First-principles data

Q: What does r2SCAN meta-GGA give for SnRuMn(010) surface (No. 62)?
A: The work function is 4.3 eV.

Task: estimate the HSE06 hybrid DFT result for ordered Ga<sub>0.2</sub>Al<sub>0.8</sub>P (No. 36) (temperature: 300, grain: 20).
Answer: component of the lattice thermal conductivity tensor along c at room temperature (DFT-HSE06, BTE) 45.37 W/m·K

Task: estimate the r²SCAN, Reuss's bound at 300 K result for Ni2HgAl3 (R-3m).
Answer: bulk modulus in the Reuss approximation at room temperature from the r2SCAN meta-GGA 107.8 GPa

Task: estimate the r2SCAN meta-GGA result for InAuTi<sub>6</sub> (No. 200).
Answer: cell volume per atom 17 Å3/atom